Simulation summary

With DFT (PBEsol), we obtain for SrTiN2 (P4/nmm) (at 10 GPa) a hole mass (harmonic mean over directions) of 0.296 m_e.
With DFT (PBEsol), we obtain for Sc2InGaO6 (P-6m2) a hole mass (harmonic mean over directions) of 1.176 m_e, a shear modulus (Hill average) of 64.85 GPa, a Young's modulus (Hill average) of 173.5 GPa, an elastic constant C11 of 271.7 GPa and an elastic constant C12 of 168.2 GPa.